AM05 gives SrBi₂HfS₄O₂ (#1) (remark: doubtful: it includes the strain energy of another functional's geometry) a mixing energy relative to SrBi₂HfO₆ and SrBi₂HfS₆ in the R3 structure of -1.452 meV per atom.